Computed values

Li2TiV3O8 (space group R-3m) was studied in r2SCAN+U, where its E_f equals -2.7 eV per atom.
Within DFT (r2SCAN), La2Rh3CuAs4 (space group P-4m2) is found to have an absorption cross section per unit volume of a small sphere in water from 400 to 700 nm of 17 μm²/μm³ and an absorption cross section per unit volume of a small sphere in water from 700 to 1350 nm of 8.0 μm²/μm³.